Simulation summary

gas-phase ion-pair dissociation e⁻ + GeCl₃(NC₄H₈) → GeCl₂(NC₄H₈)⁺ + Cl⁻ + e⁻, ligand: pyrrolidino | PBE0-D3(BJ)//ωB97X-D3(BJ) (remark: not checked against measurements) | thermochemical threshold energy at 0 K 7.43 eV
near-surface N out-diffusion in Ru(101̄0), 1.4 N/nm², subsurface (≤ 2.15 Å deep) → surface, most stable site of each | RPBE + harmonic transition-state theory on rescaled rev-vdW-DF2 geometries and vibrations (remark: almost no barrier, so only a formal rate) | log10 of the rate constant in s⁻¹ (200 °C) 13.0 | log10 of the rate constant in s⁻¹ (300 °C) 13.0 | log10 of the rate constant in s⁻¹ (400 °C) 13.0
a-InGaZnO (In:Ga:Zn = 1:4:1), Ga atom (bonded to 4 O; 3.42 Å from the defect) at an O vacancy (charge 0; the missing O was bonded to 3 Ga; nearest metals Ga at 1.4 Å, Ga at 1.6 Å, Ga at 2.1 Å, Ga at 2.8 Å and Ga at 3.4 Å) | r2SCAN meta-GGA (remark: not checked against measurements; a learned potential made the glass; with the core hole its sign may differ) | initial-state Ga 1s binding-energy shift (relative to its element's mean in the defect-free film) 0.07 eV | initial-state Ga 1s binding-energy shift (relative to the same atom without the defect) -0.30 eV
low quartz (silicon(IV) oxide), complex of a H interstitial defect and a Ga dopant on a Si site, charge 0, atom: Ga with 4 O at 1.77 to 1.99 Å, part of the defect | PBEsol ΔSCF on r²SCAN geometries (remark: such values missed their lab check, which had only other elements) | core-level Ga 2p binding-energy shift (relative to Ga on Si's site at charge -1) 1.69 eV
initially bare RuAl(110), after adsorbing 4.0 H per nm², reaction H(g) → H(surface), 1.00 nm² cell | rev-vdW-DF2//r²SCAN+rVV10 (remark: r2SCAN+rVV10 missed its lab check; r2SCAN+rVV10's magnetism here may be an artefact) | mean reaction energy (from zero up to this coverage) -3.11 eV
gas-phase ligand exchange Ir(MeCp)(cod) + AlH3 → IrH(cod) + AlH2(MeCp), cod: 1,5-cyclooctadiene | PW6B95-D3(BJ)//ωB97X-D3(BJ) (remark: not checked against measurements) | reaction enthalpy at 298 K 134.5 kJ/mol
gas-phase dissociative electron attachment e⁻ + AlMe2(NSi2H6) → AlMe(NSi2H6)⁻ + CH3 | r²SCAN-D4//ωB97X-D3(BJ) (remark: not checked against measurements) | thermochemical threshold energy at 0 K 2.00 eV
reaction RhCp(CO)2(g) + 12 H2O(g) → Rh(s) + 7 CO2(g) + 29/2 H2(g) | RPBE//rev-vdW-DF2 (remark: this method missed its lab check, putting depositions too far uphill) | electronic reaction energy 3.54 eV | reaction free energy with each gas at 1 bar (200 °C) -2.98 eV | reaction free energy with each gas at 1 bar (300 °C) -3.82 eV | reaction free energy with each gas at 1 bar (400 °C) -4.70 eV